NbSn₃S₂Se₆ (P3m1) / r²SCAN+D3(BJ) / D(E) averaged from about 0.4 eV below to about 0.4 eV above EF 0.415 states/eV per atom
Co₄Pt (I4/m) / PBEsol+SOC / D(E) averaged from about 0.4 eV below to about 0.4 eV above EF 1.194 states/eV per atom / largest atomic spin magnetic moment 1.686 Bohr magnetons / largest magnitude of the atomic orbital moment μL 0.077 Bohr magnetons
pyrite-type nickel disulfide / LDA / D(E) averaged from about 0.4 eV below to about 0.4 eV above EF 0.685 states/eV per atom
4Hb-tantalum disulfide (P6₃/mmc) / HSE06+D3(BJ) / D(E) averaged from about 0.4 eV below to about 0.4 eV above EF 0.406 states/eV per atom
Sc₂Co₃Ir (R3̄m) / r²SCAN (remark: doubtful: a missing or small moment may come from starting with too little spin, or none) / D(E) averaged from about 0.4 eV below to about 0.4 eV above EF 1.185 states/eV per atom / highest zone-center phonon frequency of the computed cell 305.9 cm-1
Ni₃PtN (Pm3̄m) / r²SCAN+SOC / D(E) averaged from about 0.4 eV below to about 0.4 eV above EF 1.200 states/eV per atom
In₄As₃N (Pm3̄m) / LDA / D(E) averaged from about 0.4 eV below to about 0.4 eV above EF 0.518 states/eV per atom
Sr₃Ca₃CoCu₂Al₃ (Cm) / HSE12 / D(E) averaged from about 0.4 eV below to about 0.4 eV above EF 0.633 states/eV per atom / formation energy referenced to the R3m phases of SrCaCuAl and SrCaCoAl 1.012 meV/atom
ordered Cu₅Sn₀.₅Ge₀.₅ (C2/m), external pressure of 6 GPa / BLYP / D(E) averaged from about 0.4 eV below to about 0.4 eV above EF 0.273 states/eV per atom
Ag₂CuSbSe₄ (I4̄2m) / PBEsol+D3 / D(E) averaged from about 0.4 eV below to about 0.4 eV above EF 0.361 states/eV per atom
TiVC₂ (P4/mmm) / SCAN / D(E) averaged from about 0.4 eV below to about 0.4 eV above EF 0.404 states/eV per atom
PbGe₃Si₈ (P3m1) / r²SCAN+SOC / D(E) averaged from about 0.4 eV below to about 0.4 eV above EF 0.089 states/eV per atom